Computed values

crystal, space group, case, method, remark, result
PtAl₂, Fm3̄m, "fluorite, sheared on the (110) plane in the [11̄0] direction, all other stresses relaxed to zero", r²SCAN, past the first instability in r2SCAN, strain energy (at 14% shear strain) 37.8 meV/atom; strain energy (at 17.5% shear strain) 58.6 meV/atom; strain energy (at 21% shear strain) 83.7 meV/atom; strain energy (at 24.5% shear strain) 113.9 meV/atom; strain energy (at 28% shear strain) 150.1 meV/atom; strain energy (at 31.5% shear strain) 192.8 meV/atom
α-cristobalite SiO₂(101) surface with a single-silanol density of 4.9 nm⁻², -, "reaction O-WCl4* + Si2H6 → O-WHCl3* + SiH2(SiH3)Cl (ligand swap with a co-reactant; following O-H* + WCl5 → O-WCl4* + HCl; the grafted W is bonded to one O and one OH of the surface), 1.63 nm² supercell", transition-state theory on r²SCAN+rVV10, not checked against measurements; the reference surface relaxed to a lower form, "log10 of the rate of crossing the barrier in s⁻¹ (from the gas at 1 Torr, per free site, 100 °C) -6.0; log10 of the rate of crossing the barrier in s⁻¹ (from the gas at 1 Torr, per free site, 200 °C) -4.2; log10 of the rate of crossing the barrier in s⁻¹ (from the gas at 1 Torr, per free site, 300 °C) -2.9; log10 of the rate of crossing the barrier in s⁻¹ (from the gas at 1 Torr, per free site, 400 °C) -2.1; log10 of the rate constant of crossing the barrier in s⁻¹ (from the adsorbed state, 100 °C) 0.3; log10 of the rate constant of crossing the barrier in s⁻¹ (from the adsorbed state, 200 °C) 2.9"
Al, Fm3̄m, "Cu_Al–S_Al pair (with S off-center), cell with 108 lattice sites, actual separation 4.10 Å, nominal site separation 4.88 Å, 2 bridging host atoms, S 3-fold coordinated to Al", RPBE on rescaled r²SCAN geometries, the same calculation in r2SCAN missed its lab check on indium's pairs in Cu and Ag; may include binding to the vacancy beside S; may not be converged with the k-mesh, binding energy (positive if they attract) 0.011 eV
"hydroxylated monoclinic HfO₂(1̄11) surface (2.3 terminal OH/nm², 2.3 bridging OH/nm²)", -, "surface O atom (bonded to 3 Hf, and to Zr of the adsorbate; 1.2 Å below the adsorbate-free surface's top heavy atom) beside the adsorbed product of the step O-Zr(NMe2)3* + H2O → O-Zr(NMe2)2(OH)* + HNMe2 (earlier: Zr(NMe2)4 binds at O-H and loses NMe2 as HNMe2), coverage 0.76 × 10¹⁴ cm⁻²", r²SCAN ΔSCF on r²SCAN+rVV10 geometries, "its lab check passed, but had no case like this; the product may have lower forms", "core-level O 1s binding energy (from the vacuum level of the adsorbate-free surface, calibrated to one measured line) 535.21 eV; core-level O 1s binding-energy shift (relative to the substrate's own line) 0.00 eV; initial-state part of the O 1s shift (relative to the substrate's own line) -0.03 eV; final-state (screening) part of the O 1s shift (relative to the substrate's own line) 0.03 eV"